DFT results

Task: estimate the r2SCAN+rVV10 result for orthorhombic ZrSnTe4 (Cmc21).
Answer: electron effective mass 0.45 m0